Formula  Space group  System  Method  Closest argon–gallium distance, charge state 0 [angstrom]
zinc-blende GaAs  F-43m  interstitial Ar  DD-RSH-CAM  2.61